BaSrZr2O6 in R3m by GGA-PBEsol (remark: doubtful) → hole mass (harmonic mean over directions) 1.288 m_e
TiO2-II in Pbcn, +0.75% biaxial strain in the (100) plane by GFN1-xTB (tight binding) → hole mass (harmonic mean over directions) 1.165 m_e, energy relative to the unstrained cell 1.003 meV/atom, mean in-plane stress, positive in tension 2.315 GPa [experimental value: unstrained TiO2 (anatase, I41/amd): hole mass 0.8 m_e]